When a sheet of AuI [C2/m] (2 layers) is calculated with rVV10, the mean distance to the nearest neighbour is 2.668 Å, the height between the outermost atoms is 10.30 Å and the mean spacing of the layers is 6.473 Å.
We ran r2SCAN meta-GGA on the neutral Si_Pd defect (next to 4 Ge, 4 Ni, 4 Pd and 1 Si) in GeNi₂Pd₂Si [P4mm] (24-atom cell) and found that its mean outward shift of the defect site's first shell of neighbours is 0.030 Å and its largest shift of a host atom is 0.405 Å.
When Ba₄Br₅Sb(110) surface [C2/m] (9.5 Å film) is calculated with DFT-LDA, the ionization potential is 4.35 eV.
We ran GGA-PBEsol on a neutral Au vacancy (site 4 of 5) in PdAu12Ag3 [P4/mmm] (32-atom cell) and found that its density of states within about 0.4 eV of the Fermi level is 0.312 states/eV per atom.
When AlAsGa₆Sb₆ [R3m] is calculated with EV93, the density of states within about 0.4 eV of the Fermi level is 0.043 states/eV per atom.
We ran PET-OMat-S (machine-learned potential) on GeSbV(100) surface [P4/nmm] (3.6 Å film) and found that its surface energy is 1.05 J/m².
We ran SevenNet-0 (machine-learned potential) on the (0001) surface of Sc3Zr [P63/mmc] (7.6 Å film) and found that its surface energy is 1.04 J/m².
We ran r2SCAN+rVV10 on the Ti_Mn defect in Mn₂O₅Sr₂ [Pbam] (1 in 8) (remark: not the ground state) and found that its net spin moment of the cell is 29 μB and its largest spin moment on one atom is 3.640 μB.